LDA predicts that NaCl-type gallium(II) telluride ((001) plane strained biaxially by +2.25%, remaining dimensions unchanged) has a density of states within about 0.2 eV of the Fermi level of 0.417 states/eV per atom, a mean Fermi velocity of 10.95 10⁵ m/s, an energy relative to the unstrained cell of 9.889 meV/atom and a mean in-plane stress, positive in tension of 2.757 GPa.
LDA (VWN) gives inverse Heusler Mn2RuSn (space group F-43m) (on the lattice of Mn2FeSn) a density of states within about 0.2 eV of the Fermi level of 1.982 states/eV per atom, a mean Fermi velocity of 1.277 10⁵ m/s, a spin polarisation near the Fermi level of -0.30 % and a largest spin moment on one atom of 2.787 μB.
r2SCAN+D4 predicts that Ca6Mg2N (space group Fm-3m) has a density of states within about 0.2 eV of the Fermi level of 0.739 states/eV per atom.
LDA predicts that FePdPt2 (space group #123) (+1.5% axial strain along [110] at fixed cross-section) has a density of states within about 0.2 eV of the Fermi level of 1.209 states/eV per atom, a mean Fermi velocity of 2.554 10⁵ m/s and a largest spin moment on one atom of 3.099 μB.
LDA gives CsCl-type LiPd (space group Pm-3m) (+3% biaxial strain in the (111) plane) a density of states within about 0.2 eV of the Fermi level of 0.347 states/eV per atom, a mean Fermi velocity of 7.714 10⁵ m/s, an energy relative to the unstrained cell of 11.53 meV/atom and a mean in-plane stress, positive in tension of 5.160 GPa.
optB86b-vdW predicts that CuSn (space group #191) has a density of states within about 0.2 eV of the Fermi level of 0.405 states/eV per atom.
r²SCAN predicts that ordered CaZnSi0.5Ge0.5 (space group #187) has a density of states within about 0.2 eV of the Fermi level of 0.196 states/eV per atom, a shear modulus (Hill average) of 47.34 GPa, a Young's modulus (Hill average) of 111.8 GPa, an elastic constant C11 of 162.7 GPa, an elastic constant C12 of 29.89 GPa and an elastic constant C13 of 27.52 GPa.
MS-PBEl gives NTi6 (space group #162) ((0001) plane strained biaxially by +1.5%, remaining dimensions unchanged) a density of states within about 0.2 eV of the Fermi level of 0.759 states/eV per atom, an energy relative to the unstrained cell of 6.813 meV/atom and a mean in-plane stress, positive in tension of 4.650 GPa.